Simulation summary

According to DD-RSH-CAM, the Re$_\text{Ga}$ defect in zinc-blende gallium antimonide (F$\bar{4}$3m) has a most positive thermodynamically stable charge state of 0.00 e and a lowest thermodynamically stable charge state of -1 e.

According to HSE06 ΔSCF on r²SCAN geometries, Ga on In's site next to Zn on In's site in bixbyite In2O3 (Ia-3) (charge -1, on the In site with 6 O at 2.18 Å and the In site with 6 O at 2.13 to 2.23 Å, atom: Zn with 6 O at 2.07 to 2.30 Å, part of the defect) (remark: such values missed their lab check, which had only other elements) has a Zn 2p core-level shift with respect to Zn_In in the -1 charge state of 0.13 eV.

According to RPBE on r²SCAN+rVV10 geometries, a shorted metal-ferroelectric-metal structure of Pca2_1 HfO$_{2}$(111) with Ru(0001) as top and bottom electrodes (6 cation planes thick, hcp Ru strained to fit the film, abrupt single-domain model, polarization counted from cubic fluorite, with 1 O removed for each outermost cation at its top interface, at the top electrode) (remark: the same calculation in r2SCAN+rVV10 missed its lab check; includes any change in the interface's bonding) has a change in the interfacial barrier E$_{C}$ − E$_{F}$ on ferroelectric switching (P away from minus toward the electrode) of 0.25 eV.

According to ωB97M-V//ωB97X-D3(BJ), the gas-phase ligand exchange Rh(CH3)F5 + Al(CH3)3 → Rh(CH3)2F4 + Al(CH3)2F (remark: not checked against measurements; a species has a lower, rearranged form; a species is a high-lying quartet, not what would really form) has an enthalpy change from reactants to products at 298 K of -392.5 kJ mol⁻¹, a reaction free energy ΔG at 100 °C and 1 bar of -387.0 kJ mol⁻¹, a reaction free energy ΔG at 200 °C and 1 bar of -385.7 kJ mol⁻¹, a reaction free energy ΔG at 300 °C and 1 bar of -384.5 kJ mol⁻¹ and a reaction free energy ΔG at 400 °C and 1 bar of -383.2 kJ mol⁻¹.

At the HSE06 on r²SCAN geometries level, an In atom (bonded to 5 O; 2.73 Å from the defect) at interstitial H (charge +1; as a hydroxyl; nearest metals Ga at 2.5 Å, In at 2.6 Å, In at 2.7 Å, In at 2.8 Å and In at 2.8 Å) in amorphous indium gallium zinc oxide with an atomic ratio of In:Ga:Zn = 3:2:1 (remark: such values missed their lab check, which had only other elements; a learned potential made the glass; the sign means little, as η is near 1) shows a quadrupole coupling constant C_Q of ¹¹⁵In of 228 MHz.

At the r2SCAN level, an O atom (bonded to 1 In and 1 Ga; to 2 In and 1 Ga without the defect; 1.67 Å from the defect) at interstitial H (charge +1; as a hydroxyl; nearest metals Ga at 2.5 Å, Ga at 2.5 Å, In at 2.8 Å, In at 2.8 Å and Ga at 3.2 Å) in InGaZnO$_{4}$ with an amorphous structure (remark: not checked against measurements; a learned potential made the glass; includes a lasting rearrangement of the glass; without the cell's charged background, about 0.2 eV higher per unit of positive charge; with the core hole its sign may differ) shows an initial-state chemical shift of the O 1s binding energy from its mean in the defect-free film of -0.13 eV and an initial-state O 1s core-level shift (CLS) from the same atom's binding energy in the pristine structure of 0.37 eV.

According to HSE06-D3(BJ)//r²SCAN+rVV10 with a CCSD(T) cluster correction, the reaction O-SiH2(NEt2)* + H2O → O-SiH(NEt2)(OH)* + H2 (co-reactant's ligand exchange; following O-H* + SiH2(NEt2)2 → O-SiH2(NEt2)* + HNEt2; the grafted Si is bonded to one O of the surface) on α-cristobalite SiO2(101) with 4.9 single silanols per nm² (1.63 nm² cell) (remark: not checked against measurements) has a binding energy of the reactant to the surface (negative if bound) of -0.72 eV, an energy of the separated products relative to the separated reactants of -1.05 eV and an energy change on going from infinitely separated reactants to surface-bound products, before any desorb of -0.61 eV.

At the r²SCAN+rVV10 level, a Si atom (bonded to 2 H and 2 I) of intact adsorbed SiH2I2 on clean (0001) surface of cobalt (coverage 1.19 per nm²) (remark: at best metastable, as a reacted form is lower) shows a Si-H bond distance of 1.48 Å, a Si-I bond distance of 2.53 Å and a height relative to the topmost heavy atom of the surface before adsorption of 3.6 Å.

According to DD-PBE0 on HSE06 geometries, In on Hf's site next to Ta on Hf's site in monoclinic HfO2 (P21/c) (charge +1, spin 1/2, about C1 symmetry, nucleus: In with 7 O at 2.11 to 2.37 Å, part of the defect, 2.2 Å from the atom with the most spin) (remark: the isotropic part lacks core polarization) has an isotropic part of the ¹¹⁵In hyperfine interaction of -66.9 MHz and an anisotropic ¹¹⁵In hyperfine interaction constant b (A∥ = a + 2b) of -1.63 MHz.

At the harmonic transition-state theory on optB88-vdW//rev-vdW-DF2 level, the reaction Cu(P(CH3)3)(Cp)* → Cu(Cp)* + P(CH3)3* on Al-terminated θ-CuAl2(001) precovered with 6.6 CH3 per nm² (1.83 nm² cell) (remark: the same calculation in rev-vdW-DF2 missed its lab check on clean surfaces' barriers; the surface itself rearranges; the layer rearranges into a higher form than its reference, and a lower one may exist; may be too fast, as any rise to the separated fragments isn't counted) shows a log10(k$_{f}$/s⁻¹) at 200 °C of 3.2, a log10(k$_{f}$/s⁻¹) at 300 °C of 4.6, a log10(k$_{f}$/s⁻¹) at 400 °C of 5.7 and a log₁₀ of the reaction probability per gas-surface collision at 300 °C, without blocking by the layer of -5.4.

At the RPBE on r²SCAN geometries level, solute Fe atoms in tantalum hemicarbide (P$\bar{3}$m1) (rich limits set by the pure elements or spontaneous vacancies, ignoring other compounds) (remark: not checked against measurements) shows an activation energy for interstitial diffusion at equilibrium under Ta-rich conditions, referenced to the most stable site of 4.56 eV and an activation energy for interstitial diffusion at equilibrium under C-rich conditions, referenced to the most stable site of 5.55 eV.

According to RPBE on r²SCAN geometries, Ir diffusing by the vacancy mechanism in niobium diboride (P6/mmm) (on Nb's site, paired with a vacancy of Nb) (remark: not checked against measurements; an upper bound; activation energies built on it missed their lab check) has a barrier to migration parallel to the (001) plane of 4.41 eV, an upper bound on the migration barrier for three-dimensional diffusion of 7.36 eV and an energy of the highest solute–vacancy exchange transition state above the lowest-energy solute–vacancy pair of 1.49 eV.

According to B3LYP-D4/C-PCM, the second transition state in the aqueous cleavage of the Ge-O bond of Ge(OGeH3)2(OH)-OGeH3 (a cluster model of GeO2) by F⁻ (3 further explicit waters, etchant at 1 mol/L, associative path; at this point: 2 H transfers) has a r(Ge–O_leaving) of 1.783 Å and a magnitude of the imaginary wavenumber of 933 cm^-1.

At the r2SCAN level, decohesion between adjacent (111) planes in cobalt aluminide (Pm$\bar{3}$m) (cut between atomic planes 0.81 Å apart, with Al outermost on one side and Co on the other) (remark: alternating moments, which are left out, would lower it) shows a rigid-body separation energy E$_{sep}$ at a crack opening of 0.45 Å of 1.115 J/m², a rigid-body separation energy E$_{sep}$ at a crack opening of 0.6 Å of 1.700 J/m², a rigid-body separation energy E$_{sep}$ at a crack opening of 0.8 Å of 2.475 J/m² and a rigid-body separation energy E$_{sep}$ at a crack opening of 1.05 Å of 3.355 J/m².

At the HSE06 level, the Mn$_\text{Hf}$ defect in HZO (Pc) (polar orthorhombic phase, Hf and Zr in alternate (001) planes, charge 0, spin 3/2, about C1 symmetry, nucleus: O with 1 Mn at 1.92 Å, 1 Hf at 2.23 Å and 1 Zr at 2.24 Å, 1.92 Å from the atom with the most spin) shows a p-orbital spin population in the atom's PAW sphere of -0.016 electrons.

At the HISS level, regular network Si-O bond near the interface of a-SiO$_{2}$ with an a-Y$_{2}$O$_{3}$ overlayer (0.7 Å into the amorphous SiO2 from interface 1, total charge 0, reaction: among the atoms of Si-O + a free H atom, a step that breaks Y-O, Y-O and Si-O and forms Y-O, Y-O, Y-O and O-H) (remark: one path at one site in one model; a more direct path may be much lower; an end point may not be fully relaxed; may include a change elsewhere in the stack; not checked against measurements) shows an activation energy of the forward reaction of 1.36 eV and a reverse reaction barrier of 1.94 eV.

At the r²SCAN+rVV10 level, Cs adatom on a free-standing GaS monolayer containing a single top-layer S vacancy (remark: not checked against measurements) shows a penetration barrier from above, relative to the landing site of 5.32 eV and an energy barrier for penetration through the sheet from below, measured from the landing site of 5.29 eV.

At the RPBE ΔSCF on r²SCAN+rVV10 geometries level, a Hf atom (bonded to 4 N) of intact adsorbed Hf(NEt2)4 on bare Mo(110) (coverage 0.65 per nm²) (remark: not checked against measurements; less sure for a transition metal in a compound) shows a core-level Hf 4f7/2 binding-energy shift (relative to Hf bonded to 4 N in gaseous Hf(NEt2)4, after adding the adsorbate-free surface's work function) of 0.00 eV.

According to DD-PBE0 on HSE06 geometries, the Si$_\text{N}$-Mg$_\text{Si}$ associate in β-silicon nitride (P6$_{3}$/m) (charge 0, spin 1/2, on the N site with 3 Si at a mean 1.73 Å, about Cs symmetry, nucleus: Si with 3 N at 1.87 to 1.99 Å, part of the defect, 4.6 Å from the atom with the most spin) has a N↑ − N↓ in the atom's Voronoi cell of 0.001 electrons.

According to DD-PBE0 on HSE06 geometries, the Si$_\text{Zr}$-Cl$_\text{O}$ associate in monoclinic zirconia (P2$_{1}$/c) (charge 0, spin 1/2, on the O site with 3 Zr at a mean 2.09 Å, about C1 symmetry, nucleus: O with 4 Zr at 2.14 to 2.30 Å, 3.83 Å from the atom with the most spin) (remark: this charge is never the stable one) has an isotropic ¹⁷O HFCC of -0.77 MHz, a ¹⁷O dipolar hyperfine coupling T (A∥ = a$_{iso}$ + 2T) of -3.12 MHz, a nuclear quadrupole coupling constant of ¹⁷O of -0.63 MHz and a N↑ − N↓ in the atom's Voronoi cell of 0.031 electrons.

According to G0W0@ωB97X-D3(BJ)//ωB97X-D3(BJ), gaseous BHMeCl (name: chloro(methyl)borane) has a negative of the energy of occupied level 1 relative to vacuum, counted from the highest, degenerate levels grouped of 11.3 eV, a negative of the energy of occupied level 2 relative to vacuum, counted from the highest, degenerate levels grouped of 12.5 eV, a negative of the energy of occupied level 3 relative to vacuum, counted from the highest, degenerate levels grouped of 13.2 eV, a negative of the energy of occupied level 4 relative to vacuum, counted from the highest, degenerate levels grouped of 13.6 eV, a negative of the energy of occupied level 5 relative to vacuum, counted from the highest, degenerate levels grouped of 14.7 eV and a negative of the energy of occupied level 6 relative to vacuum, counted from the highest, degenerate levels grouped of 15.4 eV.

According to r2SCAN, Al diffusion in bulk Ru (remark: this method missed its lab check) has an activation energy of diffusion, E$_{a}$, with any defect formation energy included of 4.75 eV.

At the r²SCAN-D4/SMD//B3LYP-D4 with no outer waters level, the aqueous conversion of [MoO2(C4H4O5)(OH)(H2O)]⁻ (distorted octahedral, singlet, ligand bound by 1 alcohol O and 1 carboxyl O, protonated at carboxyl O) to [MoO2(C4H4O5)(OH)]⁻ (trigonal bipyramidal, singlet, ligand bound by 1 alcohol O and 1 carboxyl O, protonated at carboxyl O) (balanced by liquid water; ligand, in any protonation state: L-malate) (remark: not checked against measurements) shows a standard ΔG at 25 °C of 0.9 kJ mol⁻¹.

At the level of a mean-field microkinetic model on rev-vdW-DF2 (worse than guessing on published processes), TiSi$_{2}$-on-C54-TiSi$_{2}$(131) thermal ALD (axes a < b < c, Si/Ti-terminated surface) with Ti(CH$_{3}$CH(CH$_{3}$)O)4 and SiH$_{3}$N(CH$_{3}$)$_{2}$ dosed in that order (doses: 10 Pa for 2 s then 100 Pa for 10 s, with 5 s purges) (remark: this model missed its lab check; growth from the precursor alone may be false; the model has no sink for the precursor's carbon, so any that stays limits growth; saturation is unsure, as dense layers rebuild the surface; no growth of TiSi2, with solid C favoured; that may be false, as this functional puts deposition too far uphill) shows a net growth per cycle of silicon at a deposition temperature of 100 °C of 0.00 atoms/nm² and a net growth per cycle of titanium at a deposition temperature of 100 °C of 0.00 atoms/nm².

According to r2SCAN, the H$_\text{i}$-Re$_\text{Mo}$ associate in molybdenite (molybdenum disulfide) (P6$_{3}$/mmc) (2H polytype, at the measured lattice, charge 0, atom: Re with 6 S at 2.33 to 2.87 Å, part of the defect) has a ground-state Bader charge of Re of 0.82 e.

At the HISS level, an O vacancy with added N near the interface of orthorhombic Hf0.5Zr0.5O2(100) on amorphous Al2O3 (0.0 Å into the amorphous Al2O3 from interface 1) (remark: one site in one model; a lower structure may be missing; not checked against measurements) shows a binding energy E$_{b}$ referenced to an isolated N atom, positive for a bound state, with the defect charge unchanged at +2 of 1.51 eV and a binding energy (positive if bound) relative to a free N atom (Fermi level at mid-gap of orthorhombic Hf0.5Zr0.5O2) of 2.59 eV.

At the r2SCAN level, an O atom (bonded to 4 In; 2.82 Å from the defect) at an O vacancy holding two H (charge +2; as one H on metal and a hydroxyl; the missing O was bonded to 4 In; nearest metals In at 2.2 Å, In at 2.2 Å, In at 2.2 Å, In at 2.7 Å and In at 3.8 Å) in In-Ga-O in the amorphous phase (In:Ga at. ratio 3:1) (remark: such values missed their lab check; a learned potential made the glass) shows a ¹⁷O quadrupole coupling C_Q (eQV_zz/h) of -3.22 MHz and a quadrupole asymmetry parameter η of 0.51.

According to RPBE//r²SCAN+rVV10, the reaction AlCl3(g) → AlCl2* + Cl* (dissociative adsorption; AlCl2 goes to the N rest atom and Cl to the Al adatom) at an adatom and the nearest rest atom (bare Al and bare N) on clean 2×2-reconstructed AlN(000$\bar{1}$) with aluminum adatoms (1.00 nm² cell) (remark: not checked against measurements) has a binding energy of the reactant to the surface (negative if bound) of -3.97 eV and a reaction energy relative to the separated reactants of -4.89 eV.

At the PBEsol on r²SCAN geometries level, solute Li atoms in RuTi (Pm$\bar{3}$m) (rich limits set by the pure elements or spontaneous vacancies, ignoring other compounds) (remark: the same calculation in r2SCAN missed its lab check; may not be converged with the cell's size; this route is in doubt) shows an equilibrium activation energy Q for diffusion via Ti vacancies in the Ru-rich limit, measured from its lowest-energy site of 5.37 eV and an equilibrium activation energy Q for diffusion via Ti vacancies in the Ti-rich limit, measured from its lowest-energy site of 8.04 eV.

According to r2SCAN, an ordered alloy formed by replacing 1 out of every 4 Ga atoms with Al in gallium arsenide (F$\bar{4}$3m) (neutral Ga3AlAs4 cell of symmetry P-43m) (remark: good to about 1 Å³) has a ΔV per Al atom vs. the undoped host of 0.2 Å3.

According to ωB97M-V/C-PCM//B3LYP-D4 with no outer waters and a literature proton hydration energy, the loss of H⁺ and H$_{2}$O from the neutral complex [Ag(C$_{2}$H$_{3}$O$_{2}$)(H$_{2}$O)$_{2}$] to form [Ag(C$_{2}$H$_{3}$O$_{2}$)(OH)]⁻ in water (ligand, in any protonation state: acetate) (remark: the same calculation in ωB97M-V/SMD missed its lab check) has an acid dissociation constant (pKa) at 25 °C of 10.8.

At the HSE06 level, Zn on Al's site next to Zn on Al's site in α-Al2O3 (R-3c) (charge -1, spin 1/2, about C1 symmetry, nucleus: Zn with 6 O at 1.93 to 2.16 Å, part of the defect, 1.96 Å from the atom with the most spin) (remark: HSE06, which gave the structure, may spread the hole too far) shows a ⁶⁷Zn quadrupolar coupling constant C$_{Q}$ of 16.6 MHz, a η of 0.73, a N↑ − N↓ in the atom's Voronoi cell of 0.041 electrons, a spin-up minus spin-down s occupation in the atom's PAW sphere of -0.007 electrons and an atomic d spin population ρ$_{d}$ (PAW sphere) of 0.050 electrons.